## In-Ga-Zn oxide (amorphous, 3:1:2 metal atomic ratio), Ga atom (bonded to 4 O; 3.25 Å from the defect) (the higher in shift of 2 such) at interstitial H (charge -1; as a hydroxyl; nearest metals Zn at 2.2 Å, In at 2.5 Å, In at 2.7 Å, Ga at 3.3 Å and Ga at 3.3 Å)
DFT-r2SCAN results
remark: not checked against measurements; a learned potential made the glass; the structure isn't a minimum in HSE06; it may ionize in a larger cell; metals trap two of the electrons, and in HSE06 such forms are almost never as stable as charge +1; includes a lasting rearrangement of the glass; without the cell's charged background, about 0.2 eV higher per unit of positive charge; with the core hole its sign may differ
initial-state contribution to the Ga 1s binding energy shift from the average over Ga atoms in the defect-free film: 0.23 eV
change in the atom's initial-state Ga 1s binding energy on introducing the defect: 0.29 eV

## amorphous InGaZnO4 (cooled at 270 K/ps), Ga atom (bonded to 4 O; 3.81 Å from the defect) at interstitial H (charge -1; as H on metal; nearest metals Zn at 1.7 Å, In at 1.9 Å, Ga at 2.9 Å, In at 3.1 Å and Ga at 3.5 Å)
DFT-r2SCAN results
remark: not checked against measurements; a learned potential made the glass; usually not the lowest form at this charge; includes a lasting rearrangement of the glass; without the cell's charged background, about 0.2 eV higher per unit of positive charge; with the core hole its sign may differ
initial-state contribution to the Ga 1s binding energy shift from the average over Ga atoms in the defect-free film: 0.20 eV
change in the atom's initial-state Ga 1s binding energy on introducing the defect: 0.01 eV